Simulation summary

Compound, Theory, Remark, 298 K enthalpy of reaction [kJ mol⁻¹]
gas-phase reaction AlBrI2 → AlI2 + Br, CCSD(T)//PBE0-D3(BJ), not checked against measurements, 401.1